First-principles data

| Formula | Space group | Case | Method | Result |
|---|---|---|---|---|
| NbSiC₂ | P3m1, trigonal | - | LDA | mean density of states in a window of roughly ±0.2 eV centred on E_F 0.597 states/eV per atom; Fermi velocity averaged over the Fermi surface 3.018 10⁵ m/s |
| HFeSe₂ | Pnnm, orthorhombic | - | r2SCAN+rVV10 | mean density of states in a window of roughly ±0.2 eV centred on E_F 0.146 states/eV per atom; degree of spin polarisation around E_F -14.51 %; largest atomic spin magnetic moment 0.772 Bohr magnetons |
| Sn₂PbSi | P4̄m2, tetragonal | - | r2SCAN | mean density of states in a window of roughly ±0.2 eV centred on E_F 0.079 states/eV per atom |
| ordered NaMg₀.₅Cd₀.₅ | P6₃/mmc, hexagonal | uniaxial [11̄00] strain of +1.5% | r2SCAN | mean density of states in a window of roughly ±0.2 eV centred on E_F 0.491 states/eV per atom |